Calculated properties

| compound | space group | case | method | remark | result |
|---|---|---|---|---|---|
| (110) face of silicon with one hydrogen atom chemisorbed on every outermost atom | - | reaction Si-H* + InMe3 → Si-InMe2* + CH4 (ligand exchange on a hydrogen-ended surface), slab area 1.25 nm² per cell | r2SCAN+rVV10 | - | saddle-point distance R(H···C) of the bond formed in the reaction 1.58 Å; saddle-point distance R(In···Si) of the bond formed in the reaction 3.00 Å; saddle-point distance R(Si···H) of the bond broken in the reaction 1.89 Å; saddle-point distance R(In···C) of the bond broken in the reaction 2.37 Å; lower limit for the imaginary reaction-coordinate frequency of the activated complex 1277 cm^-1 |
| bare Ir(111) | - | C atom (in C4H12N2Si; bonded to 3 H and N; one of 4 alike) of reacted SiH2(NMe2)2 (split into C4H12N2Si (on Ir) and 2 × H (on Ir)), coverage 0.98 per nm² | PBEsol ΔSCF on r2SCAN+rVV10 geometries | its lab check passed, but had no case like this; other products may be lower; the hole is probably overscreened in this small cell; a charge-transfer final state, so the main line may lie higher | C 1s core-level binding energy relative to E_F (calibrated against one experimental peak) 285.64 eV |
| A-type lanthanum oxide | - | O_i–Si_La center, charge +2, spin 1/2, about Cs symmetry, nucleus: La with 8 O at 2.31 to 3.20 Å, 2.59 Å from the atom with the most spin, mean of 2 alike | PBEsol on HSE06 geometries | the isotropic part lacks core polarization | ¹³⁹La Fermi contact hyperfine coupling -6.78 MHz; lanthanum-139 axial hyperfine parameter b (with A∥ = a + 2b) 3.40 MHz |
| CH3N(CH3)CHC(CH3)O adsorbed on the Al/Cu-terminated (001) surface of η2-CuAl, indexed with b < c < a | - | - | optB88-vdW//rev-vdW-DF2 | the same calculation in rev-vdW-DF2 missed its lab check | formation energy (gas-phase reference states: CH4, H2O, NH3, H2) 2.84 eV |
| h-boron nitride | P6_3/mmc | Si_B–Be_B center, at the measured lattice, charge +1, spin 1/2, about C1 symmetry, nucleus: N with 3 B at 1.42 to 1.45 Å, 2.45 Å from the atom with the most spin | HSE06 hybrid DFT | - | l = 1 component of the spin population in the atom's PAW sphere 0.037 electrons |
| NH2NH adsorbed on Ru(0001) precovered with 3.1 Me-amd per nm² | - | 1.59 nm² cell, Me-amd: N,N'-dimethylacetamidinate | RPBE//rev-vdW-DF2 | the same calculation in rev-vdW-DF2 missed its lab check on clean surfaces; the clean surface's cell may differ in width | change in adsorption energy relative to the clean surface (positive = weaker binding) 1.29 eV |
| Si4O5N2 layer on the (001) surface of silicon | - | Si atom (bonded to 1 H at 1.47 Å, 2 O at 1.64 to 1.68 Å and 1 N at 1.76 Å; bonded to the added H; 1.7 Å into the amorphous Si4O5N2 from the interface) at an O vacancy with added H (charge 0; spin moment 1 μB; 0.3 Å into the amorphous Si4O5N2 from the interface) in a stack | HSE06 ΔSCF | atoms' shifts narrowly missed their lab check; one small model of the interface; the mean of any spin-split line; the frozen core made Si's shifts 12% too large in test molecules | Si 2p binding energy shift with respect to the same atom without the defect -0.63 eV |
| gaseous Zr(OMe)4(PH3) | - | name: tetramethoxo(phosphine)zirconium | ωB97M-V without VV10//ωB97X-D3(BJ) | - | dipole moment 1.71 D |